hybrid DFT (HSE06) gives GaThI (#164) a theoretical VBM–CBM gap of 0.00 eV. DD-r²SCANH predicts that lithium borofluoride (#63) has a theoretical VBM–CBM gap of 15.82 eV. r²SCANh predicts that K₃Mg₄Se₄Br₃ (#36) has a theoretical VBM–CBM gap of 3.51 eV. r²SCAN+rVV10 predicts that CsNdO₂ (#194) (remark: 4f levels left out) has a theoretical VBM–CBM gap of 3.35 eV. In experiments on AgGaSiSe4 (orthorhombic), the band gap is 2.33 eV (300 K). hybrid DFT (HSE06) gives AgGaSiSe₄ (#82) a theoretical VBM–CBM gap of 2.80 eV. DD-r²SCANH with spin-orbit coupling predicts that orthorhombic lanthanum yttriate (#62) has a theoretical VBM–CBM gap of 7.32 eV. r²SCANh gives La₃B₂N₄ (#71) a theoretical VBM–CBM gap of 0.00 eV. DFT (r2SCAN) gives SmCd4In (F-43m) (remark: 4f levels left out) a theoretical VBM–CBM gap of 0.00 eV. HSEsol gives RbBaTaS₄ (#62) a theoretical VBM–CBM gap of 3.33 eV. hybrid DFT (HSE06) gives MgHSI (#186) a theoretical VBM–CBM gap of 4.31 eV. DFT (PBE) gives PtSbAs (P213) a theoretical VBM–CBM gap of 0.00 eV. DFT (PBE) gives NbMnP (#62) a theoretical VBM–CBM gap of 0.00 eV. r²SCAN+U gives Ca₅Ti₅Ge₂F₃₈ (#2) a theoretical VBM–CBM gap of 5.06 eV. hybrid DFT (HSE06) predicts that Cs₂TiSb₂S₆ (#147) has a theoretical VBM–CBM gap of 1.84 eV. DFT (r2SCAN) predicts that yttrium oxytungstate (#12) has a theoretical VBM–CBM gap of 3.39 eV. hybrid DFT (HSE06) gives ErSI (Pmmn) (remark: 4f levels left out) a theoretical VBM–CBM gap of 3.39 eV.